First-principles data

Within r2SCAN+rVV10 with HSE06 band edges, Ta (110) (Im-3m) on top of CaSnO3 (10-14) (R-3) (remark: this method failed a lab check: a barrier's change between two metals on one substrate) is found to have an n-type Schottky barrier of 0.82 eV and a p-type Schottky barrier of 3.98 eV.